Computed values

LAK on r2SCAN geometries run on am-InGaZnO4, O atom (bonded to 1 In, 1 Ga and 2 Zn; 3.22 Å from the defect) at an O vacancy (charge +2; the missing O was bonded to 1 In, 1 Ga and 1 Zn; nearest metals In at 2.1 Å, Zn at 2.2 Å, Ga at 2.4 Å, Zn at 2.9 Å and Zn at 3.0 Å) (remark: such values missed their lab check; a learned potential made the glass) finished: NQCC C_Q for ¹⁷O = 2.55 MHz